Simulation summary

At the r²SCAN level, cubic Ta (space group Im-3m, No. 229) (compressive loading in the [111] direction, uniaxial stress state) shows a distance between the Ta-Ta neighbours that the load stretches most (at 0% compressive strain) of 2.860 Å, a distance between the Ta-Ta neighbours that the load stretches most (at 0.8% compressive strain) of 2.865 Å, a distance between the Ta-Ta neighbours that the load stretches most (at 2% compressive strain) of 2.872 Å, a distance between the Ta-Ta neighbours that the load stretches most (at 4% compressive strain) of 2.887 Å, a distance between the Ta-Ta neighbours that the load stretches most (at 6% compressive strain) of 2.905 Å and a distance between the Ta-Ta neighbours that the load stretches most (at 8% compressive strain) of 2.921 Å.

At the r2SCAN on r2SCAN+rVV10 geometries level, a surface O atom (bonded to 3 Ir; 2.4 Å below the surface's top heavy atom; one of 6 alike) of bare IrO2(110) (remark: the thin slab distorts) shows a Bader charge of O (ground state) of -0.88 e and a Bader charge of O (with the core hole, counting its charge) of -0.64 e.

At the PBE0-D3(BJ)//ωB97X-D3(BJ) level, the electron-attachment-induced cleavage of vapor-phase TaF₅(AsH₃) into neutral TaF₄(AsH₃) and the atomic fluorine anion (remark: not checked against measurements) shows a thermochemical threshold energy at 0 K of 2.81 eV.

At the RPBE level, an In atom occupying a Co lattice site in fluorite-type CoSi₂ (space group Fm-3m, No. 225) (remark: not checked against measurements) shows an isotropic principal value of the elastic dipole (positive if it expands the crystal) of 21.5 eV.

At the optB88-vdW//rev-vdW-DF2 level, the reaction H2O* + O* → 2 OH* on Ir(211) (remark: not checked against measurements) shows a reaction energy (each species adsorbed separately) of -0.45 eV.

At the harmonic transition-state theory on rev-vdW-DF2 level, the reaction Mo(NH2)* → Mo* + NH2* on Mo/N-terminated β-Mo2N(001) (remark: this method missed its lab check on barriers) shows a log10 of the forward rate constant in s⁻¹ (200 °C) of 4.7, a log10 of the forward rate constant in s⁻¹ (300 °C) of 6.1, a log10 of the forward rate constant in s⁻¹ (400 °C) of 7.1 and a log10 of the backward rate constant in s⁻¹ (300 °C, per site at unit coverages) of 9.6.

According to harmonic transition-state theory on optB88-vdW//rev-vdW-DF2, the reaction Al(dmap)(CH3)* → Al(CH3)* + dmap* on Al-terminated θ-CuAl2(001) (dmap: 1-dimethylamino-2-propoxide) (remark: the same calculation in rev-vdW-DF2 missed its lab check on barriers; the surface itself rearranges) has a log10 of the forward rate constant in s⁻¹ (200 °C) of 3.4, a log10 of the forward rate constant in s⁻¹ (300 °C) of 5.1, a log10 of the forward rate constant in s⁻¹ (400 °C) of 6.2 and a log10 of the backward rate constant in s⁻¹ (300 °C, per site at unit coverages) of 6.9.

According to rev-vdW-DF2//r2SCAN+rVV10, the reaction [CH3S]* + Ru(tmm)(CO)3 → [CH3S]Ru(tmm)(CO)2* + CO (Ru(tmm)(CO)3 = tricarbonyl(trimethylenemethane)ruthenium) at a full inhibitor layer of methanethiol (bound by MeSH → CH3S* + ½ H2; 6.3 per nm²) on bare Ru(0001) (1.57 nm² cell) (remark: not checked against measurements) has a reaction energy (from the separated reactants to the adsorbed products) of 1.51 eV.